Crystal  Space group  Method  Interband contribution to ε_2 at 3 eV  Interband contribution to ε_2 at 5 eV
tetragonal IrMoTa₂  P4/mmm  DFT (r2SCAN)  21  13